Simulation summary

[r2SCAN meta-GGA] amorphous InGaZnO4 of low density (5.24 g/cm³), O atom (bonded to 1 Ga and 2 Zn; 2.43 Å from the defect) at an O vacancy (charge +2; the missing O was bonded to 2 Ga and 1 Zn; nearest metals Ga at 1.8 Å, Ga at 2.0 Å, Zn at 2.3 Å, Zn at 3.0 Å and Zn at 3.7 Å) (remark: such values missed their lab check; a learned potential made the glass; includes a lasting rearrangement of the glass): ¹⁷O quadrupolar coupling constant C_Q = -5.08 MHz, EFG tensor asymmetry = 0.89